Calculated properties

## reaction 3 MoF5(g) + 6 SiH3CH3(g) → Mo3Si(s) + 5 SiF3CH3(g) + 9 H2(g) + CH3(g)
rev-vdW-DF2 results
remark: this method missed its lab check, putting depositions too far uphill
electronic energy change of the reaction, ΔE: -17.90 eV
ΔG<sub>rxn</sub> (200 °C, each gas at 1 bar): -20.51 eV
ΔG<sub>rxn</sub> (300 °C, each gas at 1 bar): -20.98 eV
ΔG<sub>rxn</sub> (400 °C, each gas at 1 bar): -21.48 eV

## reaction Co(acac)2(g) + 4 Zn(C2H5)2(g) → Co(s) + 4 Zn(g) + 2 CH3CCH(g) + 8 C2H4(g) + 4 CO(g) + 7 H2(g), acac: acetylacetonate
optB88-vdW//rev-vdW-DF2 results
remark: this method missed its lab check, putting depositions too far uphill
electronic energy change of the reaction, ΔE: 17.02 eV
ΔG<sub>rxn</sub> (200 °C, each gas at 1 bar): 1.87 eV
ΔG<sub>rxn</sub> (300 °C, each gas at 1 bar): -0.83 eV
ΔG<sub>rxn</sub> (400 °C, each gas at 1 bar): -3.52 eV

## reaction Ti(N(CH3)2)3Cp(g) + 1/3 Si3H8(g) → TiSi(s) + 3 CH3NCH2(g) + 5/2 C2H4(g) + 1/3 H2(g)
optB88-vdW//rev-vdW-DF2 results
remark: this method missed its lab check, putting depositions too far uphill
electronic energy change of the reaction, ΔE: 4.23 eV
ΔG<sub>rxn</sub> (200 °C, each gas at 1 bar): 0.66 eV
ΔG<sub>rxn</sub> (300 °C, each gas at 1 bar): -0.04 eV
ΔG<sub>rxn</sub> (400 °C, each gas at 1 bar): -0.72 eV

## Co(CO)<sub>3</sub>(NO) + SiH<sub>2</sub>Cl<sub>2</sub> reaction Co(CO)<sub>3</sub>(NO)(g) + 2 SiH<sub>2</sub>Cl<sub>2</sub>(g) → CoSi<sub>2</sub>(s) + 3 CO(g) + NO(g) + 4 HCl(g)
r²SCAN+rVV10//rev-vdW-DF2 results
remark: this method missed its lab check, putting depositions too far uphill
electronic energy change of the reaction, ΔE: 5.32 eV
ΔG<sub>rxn</sub> (200 °C, each gas at 1 bar): 1.98 eV
ΔG<sub>rxn</sub> (300 °C, each gas at 1 bar): 1.34 eV
ΔG<sub>rxn</sub> (400 °C, each gas at 1 bar): 0.71 eV

## the reaction MoF6(g) + 7/2 SiH2I2(g) → MoSi2(s) + 3/2 SiF4(g) + 7 HI(g)
rev-vdW-DF2 results
remark: this method missed its lab check, putting depositions too far uphill
electronic energy change of the reaction, ΔE: -3.43 eV
ΔG<sub>rxn</sub> (200 °C, each gas at 1 bar): -5.83 eV
ΔG<sub>rxn</sub> (300 °C, each gas at 1 bar): -6.27 eV
ΔG<sub>rxn</sub> (400 °C, each gas at 1 bar): -6.72 eV

## reaction Mo(N(CH3)2)4(g) + 4 BH3(g) → Mo(s) + 4 BH2N(CH3)2(g) + 2 H2(g)
RPBE//rev-vdW-DF2 results
remark: this method missed its lab check, putting depositions too far uphill
electronic energy change of the reaction, ΔE: -8.08 eV
ΔG<sub>rxn</sub> (200 °C, each gas at 1 bar): -8.28 eV
ΔG<sub>rxn</sub> (300 °C, each gas at 1 bar): -8.35 eV
ΔG<sub>rxn</sub> (400 °C, each gas at 1 bar): -8.43 eV

## reaction 5 Ti(CH3)2Cp2(g) + 6 Si2Cl6(g) + 20 H2(g) → Ti5Si3(s) + 9 SiCl4(g) + 30 C2H4(g)
rev-vdW-DF2 results
remark: this method missed its lab check, putting depositions too far uphill
electronic energy change of the reaction, ΔE: 6.63 eV
ΔG<sub>rxn</sub> (200 °C, each gas at 1 bar): -0.10 eV
ΔG<sub>rxn</sub> (300 °C, each gas at 1 bar): -1.93 eV
ΔG<sub>rxn</sub> (400 °C, each gas at 1 bar): -3.64 eV

## reaction Ni(dmap)2(g) + Al(CH3CH(CH2)CH3)3(g) → NiAl(s) + 2 CH3N(CH3)CH2C(CH3)O(g) + 3 CH3C(CH2)CH3(g) + 5/2 H2(g), dmap: 1-dimethylamino-2-propoxide
rev-vdW-DF2 results
remark: this method missed its lab check, putting depositions too far uphill
electronic energy change of the reaction, ΔE: 1.79 eV
ΔG<sub>rxn</sub> (200 °C, each gas at 1 bar): -3.32 eV
ΔG<sub>rxn</sub> (300 °C, each gas at 1 bar): -4.23 eV
ΔG<sub>rxn</sub> (400 °C, each gas at 1 bar): -5.14 eV

## reaction Rh(hfac)(CO)2(g) + NH3(g) → Rh(s) + 2 CF3CHO(g) + HCN(g) + 2 CO(g) + 1/2 H2(g), hfac: hexafluoroacetylacetonate
r²SCAN+rVV10//rev-vdW-DF2 results
remark: this method missed its lab check, putting depositions too far uphill
electronic energy change of the reaction, ΔE: 4.66 eV
ΔG<sub>rxn</sub> (200 °C, each gas at 1 bar): 1.50 eV
ΔG<sub>rxn</sub> (300 °C, each gas at 1 bar): 0.92 eV
ΔG<sub>rxn</sub> (400 °C, each gas at 1 bar): 0.35 eV

## reaction Ni(PF3)4(g) + SiH3Cl(g) → NiSi(s) + 4 PF3(g) + H2(g) + HCl(g)
optB88-vdW//rev-vdW-DF2 results
remark: this method missed its lab check, putting depositions too far uphill
electronic energy change of the reaction, ΔE: 1.65 eV
ΔG<sub>rxn</sub> (200 °C, each gas at 1 bar): -1.44 eV
ΔG<sub>rxn</sub> (300 °C, each gas at 1 bar): -2.02 eV
ΔG<sub>rxn</sub> (400 °C, each gas at 1 bar): -2.59 eV

## reaction RuCp2(g) + 6 AlH3(N(CH3)3)(g) → RuAl6(s) + 6 N(CH3)3(g) + 5 C2H4(g) + 4 H2(g)
r²SCAN+rVV10//rev-vdW-DF2 results
remark: this method missed its lab check, putting depositions too far uphill
electronic energy change of the reaction, ΔE: -2.43 eV
ΔG<sub>rxn</sub> (200 °C, each gas at 1 bar): -7.43 eV
ΔG<sub>rxn</sub> (300 °C, each gas at 1 bar): -8.53 eV
ΔG<sub>rxn</sub> (400 °C, each gas at 1 bar): -9.63 eV

## reaction Al(CH3CH(CH2)CH3)3(g) + RuCp2(g) → RuAl(s) + 23/8 CH3C(CH2)CH3(g) + 7/2 CH3CCH(g)
RPBE//rev-vdW-DF2 results
remark: this method missed its lab check, putting depositions too far uphill
electronic energy change of the reaction, ΔE: 4.07 eV
ΔG<sub>rxn</sub> (200 °C, each gas at 1 bar): -0.18 eV
ΔG<sub>rxn</sub> (300 °C, each gas at 1 bar): -0.99 eV
ΔG<sub>rxn</sub> (400 °C, each gas at 1 bar): -1.79 eV

## the reaction Ni(acac)2(g) + 6 HCOOH(g) → Ni(s) + 16 CO(g) + 13 H2(g), acac: acetylacetonate
r²SCAN+rVV10//rev-vdW-DF2 results
remark: this method missed its lab check, putting depositions too far uphill
electronic energy change of the reaction, ΔE: 23.20 eV
ΔG<sub>rxn</sub> (200 °C, each gas at 1 bar): 5.00 eV
ΔG<sub>rxn</sub> (300 °C, each gas at 1 bar): 1.94 eV
ΔG<sub>rxn</sub> (400 °C, each gas at 1 bar): -1.14 eV

## reaction Ni(iPr-dad)2(g) + Si2H6(g) → NiSi2(s) + 2 iPr-dad(g) + 3 H2(g), iPr-dad: 1,4-diisopropyl-1,4-diazabutadiene
r²SCAN+rVV10//rev-vdW-DF2 results
remark: this method missed its lab check, putting depositions too far uphill
electronic energy change of the reaction, ΔE: -0.63 eV
ΔG<sub>rxn</sub> (200 °C, each gas at 1 bar): -2.78 eV
ΔG<sub>rxn</sub> (300 °C, each gas at 1 bar): -3.19 eV
ΔG<sub>rxn</sub> (400 °C, each gas at 1 bar): -3.59 eV

## reaction Ti(N(CH3)2)3Cp(g) + 2 SiH3Cl(g) → TiSi2(s) + CpH(g) + 3 CH3NCH2(g) + 3 H2(g) + 2 HCl(g)
optB88-vdW//rev-vdW-DF2 results
remark: this method missed its lab check, putting depositions too far uphill
electronic energy change of the reaction, ΔE: 5.96 eV
ΔG<sub>rxn</sub> (200 °C, each gas at 1 bar): 1.49 eV
ΔG<sub>rxn</sub> (300 °C, each gas at 1 bar): 0.68 eV
ΔG<sub>rxn</sub> (400 °C, each gas at 1 bar): -0.14 eV

## reaction Zr(CH3O)(MeCp)2(CH3)(g) + Si2H6(g) → ZrSi2(s) + MeCpH(g) + cyclo[C(CH2)CHCHCHCH](g) + 1/2 C2H4(g) + HCHO(g) + 4 H2(g), MeCpH: 1-methylcyclopentadiene
RPBE//rev-vdW-DF2 results
remark: this method missed its lab check, putting depositions too far uphill
electronic energy change of the reaction, ΔE: 3.58 eV
ΔG<sub>rxn</sub> (200 °C, each gas at 1 bar): -0.26 eV
ΔG<sub>rxn</sub> (300 °C, each gas at 1 bar): -0.95 eV
ΔG<sub>rxn</sub> (400 °C, each gas at 1 bar): -1.64 eV

## the reaction WH2Cp2(g) + 5 N2H4(g) → W(s) + 10 HCN(g) + 11 H2(g)
RPBE//rev-vdW-DF2 results
remark: this method missed its lab check, putting depositions too far uphill
electronic energy change of the reaction, ΔE: 8.44 eV
ΔG<sub>rxn</sub> (200 °C, each gas at 1 bar): -4.62 eV
ΔG<sub>rxn</sub> (300 °C, each gas at 1 bar): -6.74 eV
ΔG<sub>rxn</sub> (400 °C, each gas at 1 bar): -8.90 eV

## reaction Ir(hfac)(CO)2(g) + 9/2 CH3CH2OH(g) → Ir(s) + 9/2 CH3CHO(g) + 3/2 C2H2(g) + 4 CO(g) + 1/2 H2(g) + 6 HF(g), hfac: hexafluoroacetylacetonate
rev-vdW-DF2 results
remark: this method missed its lab check, putting depositions too far uphill
electronic energy change of the reaction, ΔE: 7.56 eV
ΔG<sub>rxn</sub> (200 °C, each gas at 1 bar): -1.72 eV
ΔG<sub>rxn</sub> (300 °C, each gas at 1 bar): -3.41 eV
ΔG<sub>rxn</sub> (400 °C, each gas at 1 bar): -5.11 eV

## reaction Ru(C6H6)(chd)(g) + 12 NH3(g) → Ru(s) + 12 HCN(g) + 19 H2(g), chd: 1,3-cyclohexadiene
r²SCAN+rVV10//rev-vdW-DF2 results
remark: this method missed its lab check, putting depositions too far uphill
electronic energy change of the reaction, ΔE: 27.60 eV
ΔG<sub>rxn</sub> (200 °C, each gas at 1 bar): 11.51 eV
ΔG<sub>rxn</sub> (300 °C, each gas at 1 bar): 9.07 eV
ΔG<sub>rxn</sub> (400 °C, each gas at 1 bar): 6.58 eV

## reaction Zr(CH3O)(MeCp)2(CH3)(g) + 25/6 AlH3(N(CH3)3)(g) → ZrAl3(s) + 7/6 Al(MeCp)(g) + cyclo[C(CH2)CHCHCHCH](g) + 25/6 N(CH3)3(g) + CO(g) + 55/6 H2(g)
r²SCAN+rVV10//rev-vdW-DF2 results
remark: this method missed its lab check, putting depositions too far uphill
electronic energy change of the reaction, ΔE: 6.93 eV
ΔG<sub>rxn</sub> (200 °C, each gas at 1 bar): -0.88 eV
ΔG<sub>rxn</sub> (300 °C, each gas at 1 bar): -2.30 eV
ΔG<sub>rxn</sub> (400 °C, each gas at 1 bar): -3.73 eV

## the reaction Pt(CH3)3Cp(g) + 8 HCOOH(g) → Pt(s) + 16 CO(g) + 15 H2(g)
rev-vdW-DF2 results
remark: this method missed its lab check, putting depositions too far uphill
electronic energy change of the reaction, ΔE: 18.94 eV
ΔG<sub>rxn</sub> (200 °C, each gas at 1 bar): 1.08 eV
ΔG<sub>rxn</sub> (300 °C, each gas at 1 bar): -1.87 eV
ΔG<sub>rxn</sub> (400 °C, each gas at 1 bar): -4.84 eV

## reaction 2 MoCl5(g) + 10/3 (CH3)3CNH2(g) → Mo2N(s) + 10/3 CH3C(CH2)CH3(g) + 7/6 N2(g) + 10 HCl(g)
RPBE//rev-vdW-DF2 results
remark: this method missed its lab check, putting depositions too far uphill
electronic energy change of the reaction, ΔE: 4.39 eV
ΔG<sub>rxn</sub> (200 °C, each gas at 1 bar): -3.02 eV
ΔG<sub>rxn</sub> (300 °C, each gas at 1 bar): -4.29 eV
ΔG<sub>rxn</sub> (400 °C, each gas at 1 bar): -5.57 eV

## reaction Cu(P(CH3)3)Cp(g) + 7/20 H2O(g) → Cu(s) + 19/20 CpH(g) + P(CH3)3(g) + 1/10 CO2(g) + 3/20 CO(g)
rev-vdW-DF2 results
remark: this method missed its lab check, putting depositions too far uphill
electronic energy change of the reaction, ΔE: -0.05 eV
ΔG<sub>rxn</sub> (200 °C, each gas at 1 bar): -0.64 eV
ΔG<sub>rxn</sub> (300 °C, each gas at 1 bar): -0.74 eV
ΔG<sub>rxn</sub> (400 °C, each gas at 1 bar): -0.85 eV

## reaction 2 Ni(dmap)2(g) + SiH3CH3(g) → Ni2Si(s) + 2 Hdmap(g) + 2 CH3N(CH3)CH2C(CH3)O(g) + 3/2 H2(g) + CH3(g), Hdmap: 1-dimethylamino-2-propanol, dmap: 1-dimethylamino-2-propoxide
optB88-vdW//rev-vdW-DF2 results
remark: this method missed its lab check, putting depositions too far uphill
electronic energy change of the reaction, ΔE: 1.12 eV
ΔG<sub>rxn</sub> (200 °C, each gas at 1 bar): -2.43 eV
ΔG<sub>rxn</sub> (300 °C, each gas at 1 bar): -3.10 eV
ΔG<sub>rxn</sub> (400 °C, each gas at 1 bar): -3.76 eV

## reaction Ti(N(CH3)2)2Cl2(g) + 3/2 [AlI3]2(g) + 9/2 H2(g) → TiAl(s) + 2 AlCl(g) + HN(CH3)2(g) + CH3NCH2(g) + 9 HI(g)
r²SCAN+rVV10//rev-vdW-DF2 results
remark: this method missed its lab check, putting depositions too far uphill
electronic energy change of the reaction, ΔE: 16.13 eV
ΔG<sub>rxn</sub> (200 °C, each gas at 1 bar): 11.34 eV
ΔG<sub>rxn</sub> (300 °C, each gas at 1 bar): 10.44 eV
ΔG<sub>rxn</sub> (400 °C, each gas at 1 bar): 9.56 eV

## Mo(C<sub>6</sub>H<sub>6</sub>)<sub>2</sub>/SiH<sub>3</sub>N(CH<sub>3</sub>)<sub>2</sub> process 5 Mo(C<sub>6</sub>H<sub>6</sub>)<sub>2</sub> (gas) + 3 SiH<sub>3</sub>N(CH<sub>3</sub>)<sub>2</sub> (gas) -> Mo<sub>5</sub>Si<sub>3</sub> (solid) + 10 C<sub>6</sub>H<sub>6</sub> (gas) + 3 CH<sub>3</sub>NCH<sub>2</sub> (gas) + 6 H<sub>2</sub> (gas)
RPBE//rev-vdW-DF2 results
remark: this method missed its lab check, putting depositions too far uphill
electronic energy change of the reaction, ΔE: -8.67 eV
ΔG<sub>rxn</sub> (200 °C, each gas at 1 bar): -16.59 eV
ΔG<sub>rxn</sub> (300 °C, each gas at 1 bar): -18.10 eV
ΔG<sub>rxn</sub> (400 °C, each gas at 1 bar): -19.61 eV

## reaction Mo(N(CH3)2)4(g) + NH3(g) → MoN(s) + 4 CH3NCH2(g) + 7/2 H2(g)
optB88-vdW//rev-vdW-DF2 results
remark: this method missed its lab check, putting depositions too far uphill
electronic energy change of the reaction, ΔE: 2.99 eV
ΔG<sub>rxn</sub> (200 °C, each gas at 1 bar): -1.62 eV
ΔG<sub>rxn</sub> (300 °C, each gas at 1 bar): -2.37 eV
ΔG<sub>rxn</sub> (400 °C, each gas at 1 bar): -3.14 eV

## reaction Cu(hfac)(cod)(g) + 3 Al(CH3)3(g) → CuAl2(s) + Al(hfac)(CH3)2(g) + cod(g) + 7/3 CH3CCH(g) + 35/6 H2(g), cod: 1,5-cyclooctadiene, hfac: hexafluoroacetylacetonate
r²SCAN+rVV10//rev-vdW-DF2 results
remark: this method missed its lab check, putting depositions too far uphill
electronic energy change of the reaction, ΔE: 4.82 eV
ΔG<sub>rxn</sub> (200 °C, each gas at 1 bar): 0.72 eV
ΔG<sub>rxn</sub> (300 °C, each gas at 1 bar): 0.06 eV
ΔG<sub>rxn</sub> (400 °C, each gas at 1 bar): -0.60 eV

## reaction HfCp2Cl2(g) + 15/8 SiH3Cl(g) → HfSi(s) + 13/8 CpH(g) + 7/8 SiCl2(g) + 15/16 C2H4(g) + 17/8 HCl(g)
rev-vdW-DF2 results
remark: this method missed its lab check, putting depositions too far uphill
electronic energy change of the reaction, ΔE: 4.65 eV
ΔG<sub>rxn</sub> (200 °C, each gas at 1 bar): 2.74 eV
ΔG<sub>rxn</sub> (300 °C, each gas at 1 bar): 2.33 eV
ΔG<sub>rxn</sub> (400 °C, each gas at 1 bar): 1.94 eV

## the reaction 3 HfSi(s) + SiH3CH3(g) → 2 HfSi2(s) + HfC(s) + 3 H2(g)
RPBE//rev-vdW-DF2 results
remark: not checked against measurements
electronic energy change of the reaction, ΔE: 0.70 eV
ΔG<sub>rxn</sub> (200 °C, each gas at 1 bar): -0.60 eV
ΔG<sub>rxn</sub> (300 °C, each gas at 1 bar): -0.80 eV
ΔG<sub>rxn</sub> (400 °C, each gas at 1 bar): -1.00 eV

## reaction Cu(acac)2(g) + 3 Al(C2H5)3(g) → CuAl(s) + 2 Al(C2H5)2(acac)(g) + 5 C2H4(g) + 5/2 H2(g), acac: acetylacetonate
rev-vdW-DF2 results
remark: this method missed its lab check, putting depositions too far uphill
electronic energy change of the reaction, ΔE: -1.28 eV
ΔG<sub>rxn</sub> (200 °C, each gas at 1 bar): -5.05 eV
ΔG<sub>rxn</sub> (300 °C, each gas at 1 bar): -5.70 eV
ΔG<sub>rxn</sub> (400 °C, each gas at 1 bar): -6.35 eV

## the reaction ScCp2Cl(g) + SiCl4(g) + 5/2 H2(g) → ScSi(s) + 5 C2H2(g) + 5 HCl(g)
rev-vdW-DF2 results
remark: this method missed its lab check, putting depositions too far uphill
electronic energy change of the reaction, ΔE: 16.09 eV
ΔG<sub>rxn</sub> (200 °C, each gas at 1 bar): 11.24 eV
ΔG<sub>rxn</sub> (300 °C, each gas at 1 bar): 10.32 eV
ΔG<sub>rxn</sub> (400 °C, each gas at 1 bar): 9.40 eV